- YLuO3 (yttrium lutetium oxide) in R3c, -1.5% uniaxial strain along [11-20]: PBE (remark: doubtful: it includes the strain energy of another functional's geometry) total energy per atom referenced to zero strain 3.342 meV/atom
- W3Mo2Si10 (tungsten molybdenum silicide) in C2/m, +1% uniaxial strain along [001]: PET-OMAD-S (machine-learned potential) total energy per atom referenced to zero strain 1.506 meV/atom, uniaxial tensile stress (negative in compression) 3.563 GPa
- Ge3Si3N8 in P-6, -3% biaxial strain in the (0001) plane, other dimensions held: PBEsol total energy per atom referenced to zero strain 34.03 meV/atom, avg. in-plane stress (+ = tension) -16.28 GPa
- gamma-In2S3 in P-3m1, +1% biaxial strain in the (0001) plane: PBE+D3(BJ) total energy per atom referenced to zero strain 1.845 meV/atom, avg. in-plane stress (+ = tension) 1.335 GPa